With HSE06 hybrid DFT, we obtain for the Ga_In defect in BaInSnH (P3m1, No. 156) (25% Ga substitution) a calculated widest DOS gap near the Fermi level E_F of 0.695 eV and a calculated electronic gap between occupied and empty levels of 0.695 eV.
With r2SCAN meta-GGA, we obtain for TiW2 (Fd-3m, No. 227) a density of states N(E) averaged over approximately E_F ± 0.4 eV of 0.467 states/eV per atom.
With MS-B86bl, we obtain for the (0 0 1) surface plane of ordered Si0.5Sn0.5 (P4322, No. 95) (8.9 Å film with H-terminated surfaces) an electron affinity χ of 3.46 eV.
Calculations on the neutral As_In defect in ordered In0.5Al0.5As0.5Sb0.5 (P3m1, No. 156) (36-atom cell, μ_i = μ_i(pure element)) with optB88-vdW (remark: doubtful: it includes the strain energy of another functional's geometry) yield a defect formation energy of 1.42 eV.